crystal, symmetry, method, result
KUSbO6, "Ima2, #46", r²SCAN shifted to the HSE06 gap, direct optical absorption onset E_onset at 1 μm⁻¹ 4.01 eV; computed absorption onset relative to the band gap 0.62 eV; direct optical absorption onset E_onset at 10 μm⁻¹ 4.17 eV; direct absorption coefficient at 589 nm 0.00 per μm; η_max of an ideal 0.5 μm thick solar cell (direct transitions only) 0.1 %
Y-Mg-Fe compound Y3MgFe8, "R3m, #160", DFT (r2SCAN), mean atomic volume 16 Å3/atom
La-Cu-Al compound La3Cu2Al2, "Immm, #71", DFT (r2SCAN), computed energy gap 0.0 eV
C12H10N2, "Pc, #7", r²SCAN+rVV10, hole effective mass along a direction 14° from [10−1] 2.8 m_e; hole effective mass along a direction 21° from [101] 6.2 m_e; m_h* (∥ b) 6.4 m_e